First-principles data

TaBr₅* → TaBr₄* + Br* on Si-terminated TaSi₂(10-12) with 6.5 Br nm⁻² preadsorbed, 1.53 nm² cell by optB88-vdW//rev-vdW-DF2 (remark: the same calculation in rev-vdW-DF2 missed its lab check on clean surfaces' barriers; only an estimate, as no saddle converged) → intrinsic activation energy of the surface step, from the adsorbed reactant 1.46 eV, transition-state energy relative to the gas-phase reactant 0.78 eV
rhombohedral perovskite AlLaO₃, Cr(Al), net spin 1 μB at charge +2 and 2 μB at charge +1 by DD-r²SCAN (remark: a lower electronic state was found; such values missed their lab check) → vertical PL energy, conduction band electron captured by the defect at q = +2 4.73 eV, vertical absorption energy for exciting a valence band electron to the defect at charge +2 1.52 eV
aqueous conversion of [Ba(C6H4O2)(OH)(H2O)6]⁻ (distorted capped square antiprismatic, singlet, ligand bound by 2 phenolic O) to [Ba(C6H4O2)(OH)(H2O)5]⁻ (dodecahedral, singlet, ligand bound by 2 phenolic O), balanced by liquid water; ligand, in any protonation state: catecholate by PBE0-D3(BJ)/SMD//B3LYP-D4 with no outer waters (remark: not checked against measurements) → standard ΔG at 25 °C -1.4 kJ mol⁻¹
polar orthorhombic (Pca21) Hf0.5Zr0.5O2, clamped to the polar phase's (101) plane at -3% biaxial strain, in its own lowest orientation, one quasi-random Hf16Zr16O64 cell by r²SCAN+rVV10 → average Bader charge of Hf 2.72 e, average Bader charge of Zr 2.68 e, average Bader charge of O -1.35 e
bare Rh(111), surface Rh atom (bonded to 9 Rh, and to Co of the adsorbate; level with the adsorbate-free surface's top heavy atom) beside intact adsorbed CoCp2, coverage 1.01 per nm² by r²SCAN ΔSCF on r²SCAN+rVV10 geometries (remark: its lab check passed, but had no case like this; partly dissociated, with a bond stretched by over 18%; includes a rearrangement of the slab) → Rh 3d5/2 binding energy (referenced to the Fermi level, calibrated to one measured line) 306.94 eV, Rh 3d5/2 core-level shift with respect to the substrate line -0.28 eV, Rh 3d5/2 BE shift from the substrate line (initial-state part only) -0.38 eV, final-state contribution to the Rh 3d5/2 core-level shift relative to the substrate peak 0.10 eV
alpha-Al₂O₃ in No. 167, nearest-neighbor La(Al)–F(O) pair, charge 0, spin 1/2, about C1 symmetry, nucleus: Al with 5 O at 1.81 to 2.03 Å, with the most spin by DD-PBE0 on HSE06 geometries (remark: this charge is never the stable one) → quadrupole coupling constant C_Q(²⁷Al) -11.5 MHz, integrated spin magnetization in the atom's Voronoi volume 0.335 electrons
gaseous CrCl2, name: chromium dichloride by binary-encounter-Bethe (BEB) theory on Hartree-Fock orbitals with an ωB97M-V threshold (remark: not checked against measurements) → total electron-impact ionization cross section Q_ion(12 eV) 0.131 Å²
amorphous Ga-Zn mixed oxide with a molar Ga-to-Zn ratio of 1:5, Ga atom (with a share of the trapped electrons; neighbours O at 1.88, 1.88 and 1.95 Å; nearest metal Ga at 2.50 Å; 1.79 Å from the defect) at an O vacancy with one H 2.3 Å away (charge -1; as H on metal; the missing O was bonded to 2 Ga and 1 Zn; the metals nearest to the vacant site are Ga at 1.6 Å, Ga at 1.8 Å, Zn at 2.5 Å, Zn at 2.9 Å and Zn at 3.3 Å) by r²SCAN (remark: such values missed their lab check; a learned potential made the glass; metals trap two of the electrons, and in HSE06 such forms are almost never as stable as charge +1) → quadrupole interaction constant C_Q of the ⁷¹Ga nucleus -17.1 MHz, EFG asymmetry parameter η 0.33